At the r²SCAN level, tetragonal Sc2CrAuC (scandium chromium gold carbide) [P4/mmm] shows a magnetic moment of 0.49 μ_B/atom.

At the r2SCAN+rVV10 level, NaCeNiSe3 [P21/m] shows a magnetic moment of 0.37 μ_B/atom.

According to r²SCAN, Rb2OsF6 [P-3m1] has a magnetic moment of 0.00 μ_B/atom.

According to r²SCAN, La3FeWO6S3 [P63/m] has a magnetic moment of 0.00 μ_B/atom.